First-principles data

When an O atom (bonded to 2 Si at 1.62 Å with an angle of 147°; 3.4 Å from the defect's centre; 2.5 Å into the amorphous SiO2 from the Si/SiO2 interface at the channel's upper face) at a Si dangling bond (backed by two Si and one O) with added NH2 (charge 0; 0.2 Å into the amorphous SiO2 from the Si/SiO2 interface at the channel's upper face) in a stack of HfO2/SiO2/Si(001) is calculated with HSE06 ΔSCF (remark: atoms' shifts narrowly missed their lab check; one small model of the interface), the O 1s XPS chemical shift from the mean line inside the amorphous SiO2 on the top face of the channel in the defect-free stack is 0.10 eV. We ran r2SCAN ΔSCF on an O atom (neighbours Ga at 1.86 Å (which has 4 O), Ga at 1.87 Å (4 O), In at 2.10 Å (4 O); 2.46 Å from the defect) at interstitial H (charge -1; as H on metal; nearest metals Ga at 1.8 Å, In at 1.9 Å, Ga at 2.8 Å, Ga at 3.0 Å and Zn at 3.2 Å) in amorphous InGaZnO_x (In/Ga/Zn molar ratio 1/4/1) (remark: not checked against measurements; a learned potential made the glass; usually not the lowest form at this charge; without the cell's charged background, about 0.2 eV higher per unit of positive charge) and found that its core-electron binding energy shift ΔCEBE of O 1s from the O mean in the defect-free film is -0.47 eV. When an O atom (neighbours Ga at 1.84 Å (which has 4 O), Ga at 1.88 Å (3 O), In at 2.17 Å (6 O); 2.49 Å from the defect) at an O vacancy (charge 0; the missing O was bonded to 1 In and 2 Ga; nearest metals Ga at 1.5 Å, In at 1.6 Å, Ga at 2.6 Å, Ga at 3.3 Å and In at 3.4 Å) in amorphous In-Ga oxide (In:Ga = 1:1) is calculated with r2SCAN ΔSCF (remark: not checked against measurements; a learned potential made the glass), the core-electron binding energy shift ΔCEBE of O 1s from the O mean in the defect-free film is 0.03 eV. We ran HSE06 ΔSCF on r2SCAN geometries on an O atom (neighbours Ga at 1.85 Å (which has 4 O), Ga at 1.87 Å (4 O), Zn at 1.89 Å (4 O); 3.71 Å from the defect) at an O vacancy (charge 0; the missing O was bonded to 2 Ga and 1 Zn; nearest metals Zn at 1.5 Å, Ga at 1.8 Å, Ga at 2.1 Å, Zn at 3.1 Å and Zn at 3.3 Å) in amorphous In-Ga-Zn oxide (In:Ga:Zn = 1:1:2) (remark: not checked against measurements; a learned potential made the glass; includes a lasting rearrangement of the glass) and found that its core-electron binding energy shift ΔCEBE of O 1s from the O mean in the defect-free film is 0.32 eV. We ran HSE06 ΔSCF on r2SCAN geometries on Ti on Hf's site next to interstitial N in monoclinic HfO2 (space group P21/c) (charge +1, atom: O with 1 N at 1.44 Å, 2 Hf at 2.15 to 2.39 Å and 1 Ti at 2.17 Å, 1.4 Å from the defect) (remark: such values missed their lab check) and found that its O 1s BE shift referenced to the same crystallographic site in the pristine host is 2.42 eV and its O 1s core-level shift with respect to the site-averaged pristine bulk value is 2.16 eV. We ran PBEsol ΔSCF on r2SCAN geometries on the fluorine-titanium pair (F_{i}–Ti_{Zr}) in m-O2Zr (charge -1, atom: O with 3 Zr at 2.10 to 2.20 Å and 1 Ti at 2.56 Å, 2.6 Å from the defect) (remark: such values missed their lab check) and found that its O 1s BE shift referenced to the same crystallographic site in the pristine host is -0.49 eV and its O 1s core-level shift with respect to the site-averaged pristine bulk value is -0.27 eV. When an O atom (of a hydroxyl; neighbours Zn at 2.04 Å (which has 4 O), Zn at 2.16 Å (6 O), Zn at 2.19 Å (4 O); H at 0.964 Å; 0.96 Å from the defect) at interstitial H (charge -1; as a hydroxyl; nearest metals Zn at 2.5 Å, Zn at 2.7 Å, Zn at 2.8 Å, Zn at 2.8 Å and Ga at 3.0 Å) in amorphous InGaZnO_x (In/Ga/Zn molar ratio 1/1/4) is calculated with LAK ΔSCF on r2SCAN geometries (remark: a learned potential made the glass; metals trap two of the electrons, and in HSE06 such forms are almost never as stable as charge +1; without the cell's charged background, about 0.2 eV higher per unit of positive charge), the core-electron binding energy shift ΔCEBE of O 1s from the O mean in the defect-free film is 0.95 eV. We ran HSE06 ΔSCF on an O atom (bonded to 1 Si at 1.60 Å and 1 Hf at 2.00 Å with an angle of 129°; 8.1 Å from the defect's centre; 0.9 Å into the amorphous SiO2 from the other interface) at interstitial H (charge -1; 4.7 Å into the amorphous SiO2 from the interface) in a stack of HfO2 (monoclinic, (001) orientation) on SiO2 (amorphous) (remark: atoms' shifts narrowly missed their lab check; one small model of the interface; includes this model's interface dipole) and found that its O 1s core-level shift (CLS) referenced to the mean binding energy within the m-HfO2 in the absence of the defect is -0.13 eV. When an O atom (in N2O; bonded to N, and to Si of the surface) of reacted N2O (turned into CH3N2O (with CH3 from the slab, on Si)) on Si(111) surface with each topmost Si atom capped by one CH3 (surface coverage 0.87 nm⁻²) is calculated with PBEsol ΔSCF on r2SCAN+rVV10 geometries (remark: not checked against measurements; other products may be lower), the O 1s BE shift (reference: O attached to N in N2O vapor) is -5.67 eV. We ran PBEsol ΔSCF on HSE06 geometries on an O atom (bonded to 1 Si at 1.61 Å and 1 Zr at 1.94 Å with an angle of 136°; 2.8 Å from the defect's centre; 0.4 Å into the amorphous SiO2 from the interface) at an O vacancy (charge 0; 0.3 Å into the amorphous Hf0.5Zr0.5O2 from the interface) in a stack of a-Hf0.5Zr0.5O2-coated a-SiO2 (remark: atoms' shifts narrowly missed their lab check; one small model of the interface) and found that its E_B(O 1s, with defect) − E_B(O 1s, same atom without defect) is -0.12 eV, its initial-state contribution to the O 1s core-level shift relative to the same atom without the defect is 0.05 eV and its final-state relaxation contribution to the O 1s BE shift vs. the same atom with no defect is -0.17 eV. We ran PBEsol ΔSCF on HSE06 geometries on an O atom (bonded to 3 Zr at 2.07 to 2.23 Å; 3.2 Å from the defect's centre; 5.9 Å into the amorphous ZrO2 from the other interface) at an O vacancy (charge 0; 5.7 Å into the amorphous ZrO2 from the interface) in a stack of amorphous ZrO2 on amorphous Al2O3 (remark: atoms' shifts narrowly missed their lab check; one small model of the interface; includes a wider rearrangement of the stack) and found that its O 1s chemical shift from the average binding energy in the bulk-like region of the amorphous ZrO2 in the absence of the defect is -0.09 eV, its initial-state O 1s CLS vs. the mean line of the defect-free a-ZrO2 interior is -0.02 eV and its O 1s binding energy shift arising from final-state effects, relative to the average line inside the amorphous ZrO2 in the absence of the defect is -0.07 eV. When an O atom (neighbours Zn at 1.86 Å (which has 4 O), In at 2.09 Å (5 O), In at 2.09 Å (6 O)) in amorphous oxide of In and Zn in the atomic ratio 2:1 (no defects, quench #6) is calculated with HSE06 ΔSCF on r2SCAN geometries (remark: not checked against measurements; a learned potential made the glass), the core-electron binding energy shift ΔCEBE of O 1s from the O mean in the defect-free film is -0.05 eV. When an O atom (neighbours Zn at 1.92 Å (which has 4 O), Zn at 1.92 Å (4 O), Zn at 1.96 Å (4 O), In at 2.15 Å (6 O); 2.64 Å from the defect) at an O vacancy (charge +2; the missing O was bonded to 1 Ga and 2 Zn; nearest metals Zn at 2.3 Å, Zn at 2.4 Å, Ga at 2.5 Å, Zn at 2.9 Å and Ga at 3.0 Å) in amorphous InGaZnO_x (In/Ga/Zn molar ratio 1/3/6) is calculated with r2SCAN ΔSCF (remark: not checked against measurements; a learned potential made the glass; without the cell's charged background, about 0.2 eV higher per unit of positive charge), the core-electron binding energy shift ΔCEBE of O 1s from the O mean in the defect-free film is 0.19 eV. We ran r2SCAN ΔSCF on r2SCAN+rVV10 geometries on an O atom (in C9H17N2O3Ti; bonded to C and O) of the adsorbed product of the step O-Ti(C5H5)(NMe2)2* + O3 → O-Ti(NMe2)2(C5H5O3)* (earlier: TiCp(NMe2)3 binds at O-H and loses NMe2 as HNMe2) on α-cristobalite SiO2(101) surface with 4.9 single silanol groups per nm² (surface coverage 0.61 nm⁻²) (remark: not checked against measurements; the product may have lower forms; less sure, as electrons probably drifted into a level that the hole pulls down) and found that its O 1s core-level shift with respect to O bound to another O in gaseous O3 is -2.60 eV and its screening contribution to the O 1s binding energy shift vs. O bonded to O in gaseous O3 is -1.83 eV. We ran HSE06 ΔSCF on r2SCAN geometries on an O atom (neighbours Ga at 1.84 Å (which has 4 O), Ga at 1.88 Å (5 O), In at 2.18 Å (5 O)) in amorphous InGaZnO_x (In/Ga/Zn molar ratio 1/2/1) (no defects, quench #5) (remark: not checked against measurements; a learned potential made the glass) and found that its core-electron binding energy shift ΔCEBE of O 1s from the O mean in the defect-free film is 0.08 eV. We ran HSE06 ΔSCF on an O atom (bonded to 1 Ga at 1.86 Å, 2 Zn at 1.99 to 2.11 Å and 1 Hf at 2.31 Å; 2.9 Å from the defect's centre; 0.8 Å into the amorphous InGaZn4O7 from the interface) at an O vacancy with 2 N in place of 2 O beside it (charge +2; 0.8 Å into the amorphous InGaZn4O7 from the interface) in a stack of a-HfO2-coated a-InGaZn4O7 (remark: atoms' shifts narrowly missed their lab check; one small model of the interface; includes a wider rearrangement of the stack; atoms move off their sites) and found that its O 1s chemical shift from the average binding energy in the bulk-like region of the amorphous InGaZn4O7 in the absence of the defect is 0.15 eV. When an O atom (neighbours Zn at 1.89 Å (which has 4 O), Zn at 1.96 Å (4 O), Zn at 2.07 Å (5 O), In at 2.24 Å (6 O); 3.65 Å from the defect) at an O vacancy holding one H (charge -1; as H on metal; the missing O was bonded to 2 In and 2 Zn; nearest metals Zn at 1.8 Å, In at 2.3 Å, In at 2.4 Å, Zn at 2.7 Å and Zn at 3.6 Å) in amorphous oxide of In and Zn in the atomic ratio 1:5 is calculated with HSE06 ΔSCF on r2SCAN geometries (remark: not checked against measurements; a learned potential made the glass; it may ionize in a larger cell; metals trap two of the electrons, and in HSE06 such forms are almost never as stable as charge +1; without the cell's charged background, about 0.2 eV higher per unit of positive charge), the core-electron binding energy shift ΔCEBE of O 1s from the O mean in the defect-free film is -0.52 eV. We ran HSE06 ΔSCF on r2SCAN+rVV10 geometries on a surface O atom (bonded to 3 La, and to N of the adsorbate; 0.6 Å above the adsorbate-free surface's top heavy atom) beside reacted NF3 (split into NO (with O from the slab, on La and O) and 3 × F (on La)) on clean h-La2O3(0001) surface (surface coverage 0.83 nm⁻²) (remark: its lab check passed, but had no case like this; the substrate's O line converged slowly; other products may be lower; a little less sure, as it converged slowly) and found that its O 1s BE shift from the substrate signal is 3.80 eV. When an O atom (neighbours Ga at 2.02 Å (which has 5 O), In at 2.09 Å (5 O), In at 2.12 Å (4 O), In at 2.35 Å (6 O)) in amorphous InGaZnO_x (In/Ga/Zn molar ratio 3/2/1) (no defects, quench #5) is calculated with LAK ΔSCF on r2SCAN geometries (remark: not checked against measurements; a learned potential made the glass), the core-electron binding energy shift ΔCEBE of O 1s from the O mean in the defect-free film is -0.11 eV. We ran r2SCAN ΔSCF on the sodium-boron pair (Na_{Mg}–B_{Mg}) in MgO (space group No. 225) (charge 0, atom: O with 1 B at 1.40 Å, 3 Mg at 2.14 to 2.25 Å and 1 Na at 2.24 Å, 1.4 Å from the defect) (remark: such values missed their lab check) and found that its O 1s core-level binding energy shift from the defect-free crystal is 1.63 eV, its initial-state O 1s binding-energy shift with respect to the pristine crystal is 1.43 eV and its screening contribution to the O 1s binding-energy shift with respect to the pristine crystal is 0.20 eV. We ran HSE06 ΔSCF on r2SCAN geometries on an O atom (neighbours In at 2.10 Å (which has 5 O), In at 2.14 Å (5 O), In at 2.19 Å (5 O); 3.18 Å from the defect) at an O vacancy (charge +2; the missing O was bonded to 3 In; nearest metals In at 2.3 Å, In at 2.5 Å, In at 3.2 Å, In at 3.6 Å and In at 3.7 Å) in amorphous In-Zn oxide (In:Zn = 5:1) (remark: not checked against measurements; a learned potential made the glass; includes a lasting rearrangement of the glass; without the cell's charged background, about 0.2 eV higher per unit of positive charge) and found that its core-electron binding energy shift ΔCEBE of O 1s from the O mean in the defect-free film is -0.02 eV. When the oxygen-indium pair (O_{N}–In_{Ga}) in wurtzite GaN (space group No. 186) (charge +1, atom: O with 3 Ga at 2.00 to 2.02 Å and 1 In at 2.17 Å, part of the defect) is calculated with PBEsol ΔSCF on r2SCAN geometries (remark: such values missed their lab check), the O 1s core-level binding energy shift relative to substitutional O on the N site in charge state +1 is -0.08 eV. We ran HSE06 ΔSCF on r2SCAN geometries on an O atom (neighbours Ga at 1.84 Å (which has 4 O), Ga at 1.96 Å (5 O), In at 2.12 Å (5 O)) in amorphous oxide of In and Ga in the atomic ratio 1:5 (no defects, quench #7) (remark: not checked against measurements; a learned potential made the glass) and found that its core-electron binding energy shift ΔCEBE of O 1s from the O mean in the defect-free film is -0.25 eV. When C on Al's site next to Y on Al's site in alpha-Al2O3 (space group R-3c) (charge +1, atom: O with 1 C at 1.30 Å, 1 Al at 2.02 Å and 1 Y at 2.38 Å, 1.3 Å from the defect) is calculated with HSE06 ΔSCF on r2SCAN geometries (remark: such values missed their lab check), the O 1s core-level binding energy shift from the defect-free crystal is 2.96 eV.